Computed values

crystal, system, functional, remark, result
a-SiO₂ with 4.1 surface OH sites per nm², "etch step (*O)3SiF + HCl(g) + H2O(g) → (*O)2SiClF + *OH + H2O(g) (HCl breaking the Si-O back bond, with H2O as the proton's relay), at the silicon atom that originally has one 1.58 Å Si-F bond and 1.60, 1.61 and 1.63 Å Si-O bonds, losing the 1.63 Å bond, 1.45 nm² per cell", transition-state theory on rev-vdW-DF2//r2SCAN+rVV10, "r2SCAN+rVV10 missed its lab check on barriers; a lower path may exist; one patch of a glass that a learned potential made; one site of one small amorphous model; the reference surface relaxed to a lower form; the surface is metastable, as it has a lower form", "log10 of the rate constant of crossing the barrier in s⁻¹ (from the adsorbed state, 25 °C) -6.0; log10 of the rate constant of crossing the barrier in s⁻¹ (from the adsorbed state, 250 °C) 2.1; log10 of the rate constant of crossing the barrier in s⁻¹ (from the adsorbed state, 600 °C) 6.4"
β-Si₃N₄(0001) surface with 6.0 NH₂/nm² and 6.0 NH/nm², "reaction N-H* + InMe3 → N-InMe2* + CH4 (first ligand exchange), slab model with a 1.50 nm² lateral cell", transition-state theory on ωB97M-V//r2SCAN+rVV10 with a CCSD(T) cluster correction, r2SCAN+rVV10 missed its lab check on barriers, "log10 of the rate constant of crossing the barrier in s⁻¹ (from the adsorbed state, 400 °C) 2.3"
bare monoclinic HfO2(-111), "reaction AlMe3 → AlMe2* + Me* (dissociative adsorption), 1.31 nm² cell", transition-state theory on rev-vdW-DF2//r2SCAN+rVV10, r2SCAN+rVV10 missed its lab check on barriers, "log10 of the rate constant of crossing the barrier in s⁻¹ (from the adsorbed state, 100 °C) 5.8; log10 of the rate constant of crossing the barrier in s⁻¹ (from the adsorbed state, 200 °C) 7.3; log10 of the rate constant of crossing the barrier in s⁻¹ (from the adsorbed state, 300 °C) 8.3; log10 of the rate constant of crossing the barrier in s⁻¹ (from the adsorbed state, 400 °C) 9.0"
Ru(0001) with 4.0 F/nm² on the terrace, "etch step *RuF4 + *F → RuF5(g) (the Ru is an adatom, and takes F from the terrace), periodic surface cell, 1.01 nm² in area", transition-state theory on rev-vdW-DF2//r2SCAN+rVV10, not checked against measurements; its electronic state is in doubt; the products lie above the transition state, "log10 of the rate constant of crossing the barrier in s⁻¹ (from the start of the path, 25 °C) 4.9; log10 of the rate constant of crossing the barrier in s⁻¹ (from the start of the path, 250 °C) 8.2; log10 of the rate constant of crossing the barrier in s⁻¹ (from the start of the path, 600 °C) 10.0"